When the reaction O-H* + Mo(NMe2)4 → O-Mo(NMe2)3* + HNMe2 (Mo(NMe2)4 = tetrakis(dimethylamido)molybdenum) on amorphous SiO2 with 4.1 OH/nm² (1.45 nm² cell) is calculated with ωB97M-V//r2SCAN+rVV10 (remark: not checked against measurements; a structure isn't fully relaxed; one patch of a glass that a learned potential made; the slab has a lower form), the reaction energy before product desorption, relative to the separated reactants is -1.89 eV and the desorption energy E_des of the gas-phase product is 0.60 eV.

We ran r2SCAN+rVV10 on the etch step (*Si)GeCl3 → *SiCl + GeCl2(g) (GeCl2 leaving; once the site has reacted with 2 Cl2) on Si0.5Ge0.5(100)-(2×1), with one Cl on each dimer atom (at a site where one Ge atom starts bonded to Cl at 2.17, Cl at 2.17, Cl at 2.17, Si at 2.52 Å, 1.22 nm² cell) (remark: this method missed its lab check on desorption; includes the strain of a crowded layer; one random arrangement of the alloy) and found that its E_rxn to the isolated products is -0.13 eV and its desorption energy of the product molecule is 0.38 eV.

We ran rev-vdW-DF2 on r2SCAN+rVV10 geometries on the reaction Si-O + HF → Si-F + H-O of one molecule with one Si-O bond in Si2N2O (amorphous) (at one 1.64 Å bond picked as typical, with the attacked Si bonded to 1 O and 3 N, and the leaving O to 2 Si at an angle of 122° to the bond) (remark: the same calculation in r2SCAN+rVV10 missed its lab check on reaction energies; a learned potential made the glass; other bonds change too; the attacked bond doesn't fully break) and found that its E(product) − E(empty glass) − E(free molecule) is 1.13 eV.

When dissociation of adsorbed CH3I into CH3* and I* on Si-terminated NiSi2(111) is calculated with rev-vdW-DF2 (remark: not checked against measurements), the reaction energy with each species adsorbed separately is -1.91 eV.

We ran r2SCAN+rVV10//rev-vdW-DF2 on the conversion of hexafluoroacetylacetonate and CH3CH2OH to hexafluoroacetylacetone (enol) and CH3CH2O on rhodium (111) (all species adsorbed) (Hhfac: hexafluoroacetylacetone (enol), hfac: hexafluoroacetylacetonate) (remark: not checked against measurements; the slab's lower magnetic state isn't used) and found that its reaction energy with each species adsorbed separately is -0.20 eV.

When the transfer of one hydrogen atom from adsorbed MoO2(NH3)Br2 to the Mo/N-terminated β-Mo2N(001) surface to leave adsorbed MoO2(NH2)Br2 is calculated with optB88-vdW//rev-vdW-DF2 (remark: this method puts whole depositions too far uphill), the reaction energy with each species adsorbed separately is 0.28 eV.

We ran r2SCAN+rVV10//rev-vdW-DF2 on the surface reaction SiFCH3_ads → CH3_ads + SiF_ads at the Ni/Si-terminated (111) surface of NiSi (remark: not checked against measurements) and found that its reaction energy with each species adsorbed separately is -0.91 eV.

When CH2C(CH)CH2_ads → CH2C(C)CH2_ads + H_ads on aluminum-terminated theta-phase CuAl2(001) is calculated with RPBE//rev-vdW-DF2 (remark: not checked against measurements; the surface itself rearranges), the reaction energy with each species adsorbed separately is 0.47 eV.